Calculated properties

a-SiO2 with a free-OH surface coverage of 1.4 groups/nm², etch step (*O)3SiF + HF(g) + NH3(g) → (*O)2SiF2 + *OH + NH3(g) (HF breaking the Si-O back bond, with NH3 as the proton's relay), Si site with initial bond lengths Si-F 1.58 Å and Si-O 1.63, 1.63, 1.65 Å, breaking the 1.65 Å bond, 1.45 nm² cell by r2SCAN+rVV10 (remark: this method missed its lab check on barriers; a barrierless path may exist; a higher saddle may lie on the way; one patch of a glass that a learned potential made; one site of one small amorphous model; the saddle covers only a later part of the step; the surface is metastable, as it has a lower form) -> activation energy relative to the start of the reaction path 0.09 eV, E_TS (relative to separated reactants) -1.55 eV, overall activation energy (maximum energy rise from any state to any later state, desorption included) 0.60 eV